Calculated properties

| crystal | symmetry | case | method | remark | result |
|---|---|---|---|---|---|
| Pt₄Cu₅Ge | #2 | (100) facet, 8.5 Å slab | r2SCAN+rVV10+SOC | doubtful: it includes the strain energy of another functional's geometry | surface energy 2.11 J/m2 |
| SrCa₃Pt | #221 | - | rev-vdW-DF2 | - | formation energy -0.43 eV/atom |
| NiCu₄Al₂ | #160 | (112̄0) facet, 5.3 Å slab | LDA | doubtful: it includes the strain energy of another functional's geometry | surface energy 2.03 J/m2 |
| K2SBr6 | Fm-3m | - | TPSS | - | mean electron effective mass 0.38 m_e |
| B₂PSb | #160 | (112̄0) facet, 3.5 Å slab | LDA | - | electron affinity 4.30 eV |
| ordered Mg₀.₂Cd₀.₈Se | #8 | - | PET-OMat-S+D3(BJ) (machine-learned potential) | - | volume 28.1 Å³/atom |
| YPdTl | #157 | - | TM | - | density of states within about 0.4 eV of the Fermi level 0.629 states/eV per atom |
| Ta₃Ge₂ | #127 | - | HSE06 | - | density of states within about 0.2 eV of the Fermi level 0.426 states/eV per atom |
| TlMnAlF₆ | #149 | - | PBEsol | - | largest spin moment on one atom 4.353 μB |
| Ca3Pt6PdB2 | C2/m | neutral B vacancy, 36-atom cell | r²SCAN | - | mean outward shift of the defect site's first shell of neighbours 0.008 Å; largest shift of a host atom 0.147 Å |
| D024 TiPt₃ | - | Sb_Pt (site 1 of 2), substituted fraction x = 1/24 | PBEsol | - | substitution energy 1.92 eV |
| Lu₂Cu₂SrPbSe₆ | #38 | - | PET-OMat-S (machine-learned potential) | - | formation energy -1.26 eV/atom |
| La₂Pt₄NiGa₃ | #115 | Ni_Pt (q = 0) (site 3 of 3), calculated in a cell of 30 atoms | HISS | - | density of states within about 0.4 eV of the Fermi level 0.389 states/eV per atom |
| Ru₂CoCu | #187 | (112̄0) facet, 7.8 Å slab | PBEsol | - | density of states within about 0.2 eV of the Fermi level 1.173 states/eV per atom; spin polarisation near the Fermi level -0.43 %; largest spin moment on one atom 1.641 μB |
| LaNiGe₂ | #63 | - | SG4 | - | density of states within about 0.2 eV of the Fermi level 0.474 states/eV per atom |
| Sc₂PdGa₃ | #194 | Va_Ga (q = 0), calculated in a cell of 36 atoms | r2SCAN+D3(BJ)-ATM | - | density of states within about 0.4 eV of the Fermi level 0.724 states/eV per atom |